DFT results

At the r2SCAN+rVV10 level, an F atom (bonded to W; one of 6 alike) of intact adsorbed WF6 on am-Al2O3 with a surface OH concentration of 7.2 per nm² (areal coverage of 0.90 per square nanometer) (remark: one small patch, and a learned potential made the glass; the surface is metastable, as it has a lower form; a bond of the surface opens) shows a d_F-W of 1.85 Å and a vertical offset Δz from the highest non-H atom of the pre-adsorption surface of 1.9 Å.